DFT results

crystal; case; theory; remark; result
amorphous SiO2 with 4.1 OH/nm²; "reaction O-H* + AlMe2(OiPr) → O-AlMe2* + iPrOH (AlMe2(OiPr) = isopropoxodimethylaluminium) at a full inhibitor layer of (dimethylamino)trimethylsilane (bound by SiMe3(NMe2) + H* → SiC3H9* + C2H7N; 2.8 per nm²), less one molecule per cell,, 1.45 nm² cell"; rev-vdW-DF2//r²SCAN+rVV10; "not checked against measurements; from a constrained structure, not a true saddle; one patch of a glass that a learned potential made; the slab has a lower form; the true top may be higher"; "ΔE‡ relative to the separated reactants -0.53 eV; activation barrier from the adsorbed state 0.38 eV"
amorphous HfO2 with 6.7 OH/nm²; "reaction [C11H19O2]* + HfCl4 → Cl* + [C11H19O2]HfCl3* at a full inhibitor layer of 2,2,6,6-tetramethyl-3,5-heptanedione (enol) (bound by Hthd + OH* → C11H19O2* + H2O; 1.7 per nm²), 1.19 nm² cell"; HSE06-D3(BJ)//r²SCAN+rVV10; "not checked against measurements; an unconfirmed saddle; one patch of a glass that a learned potential made"; "ΔE‡ relative to the separated reactants -0.38 eV; activation barrier from the adsorbed state 0.21 eV"
amorphous Al2O3 with 7.2 OH/nm²; "reaction O-H* + Mo(MeCp)(CO)2(NO) → O-Mo(CO)2(NO)* + MeCpH (Mo(MeCp)(CO)2(NO) = dicarbonyl(methylcyclopentadienyl)(nitrosyl)molybdenum) at a full inhibitor layer of aniline (bound by aniline + OH* → C6H6N* + H2O; 4.5 per nm²), less one molecule per cell,, 1.11 nm² cell"; rev-vdW-DF2//r²SCAN+rVV10; "not checked against measurements; from a constrained structure, not a true saddle; one patch of a glass that a learned potential made; the slab has a lower form"; "ΔE‡ relative to the separated reactants 4.48 eV; activation barrier from the adsorbed state 5.02 eV; shift of the transition-state energy by the inhibitor, inhibited less uninhibited surface, each at its best site 4.18 eV"
clean W(110) surface; "reaction [C5H7O2]* + MoOF4 → F* + [C5H7O2]MoOF3* at a full inhibitor layer of acetylacetone (enol) (bound by Hacac → C5H7O2* + ½ H2; 2.7 per nm²), 1.48 nm² cell"; rev-vdW-DF2//r²SCAN+rVV10; "not checked against measurements; an unconfirmed saddle"; ΔE‡ relative to the separated reactants 0.09 eV
clean Ru(0001) surface; "reaction RuO4 → RuO3* + O* at a full inhibitor layer of N,N-dimethylaniline (bound by PhNMe2 → C8H10N* + ½ H2; 1.9 per nm²), less one molecule per cell,, 1.57 nm² cell"; r²SCAN+rVV10; "not checked against measurements; an unconfirmed saddle"; "ΔE‡ relative to the separated reactants -5.65 eV; shift of the transition-state energy by the inhibitor, inhibited less uninhibited surface, each at its best site -0.39 eV"
a-Si3N4 with 4.3 NH2/nm² and 4.3 NH/nm²; "reaction N-H* + MoCl5 → N-MoCl4* + HCl at a full inhibitor layer of 1,2,4-triazole (bound by triazole + NH2* → C2H2N3* + NH3; 3.4 per nm²), 1.16 nm² cell"; rev-vdW-DF2//r²SCAN+rVV10; "not checked against measurements; its edge-sharing tetrahedra may be unusually reactive; one patch of a glass that a learned potential made; the slab has a lower form"; "ΔE‡ relative to the separated reactants 1.56 eV; activation barrier from the adsorbed state 2.94 eV; shift of the transition-state energy by the inhibitor, inhibited less uninhibited surface, each at its best site 2.39 eV; E(adsorbed products) − E(separated reactants) 0.59 eV; energy of the separated products relative to the separated reactants 0.23 eV"
TiN(100) (clean surface); "reaction RuO4 → RuO3* + O* at a full inhibitor layer of butanethiol (bound by BuSH → C4H9S* + ½ H2; 5.6 per nm²), 1.78 nm² cell"; rev-vdW-DF2//r²SCAN+rVV10; "not checked against measurements; a surface atom is drawn up, over an unknown barrier; from a constrained structure, not a true saddle; other bonds change too; the inhibitors move aside, over an unknown barrier; the reference layer relaxed to a lower form; the top may be a constrained point on the way into the layer"; "ΔE‡ relative to the separated reactants 1.06 eV; shift of the transition-state energy by the inhibitor, inhibited less uninhibited surface, each at its best site 6.67 eV"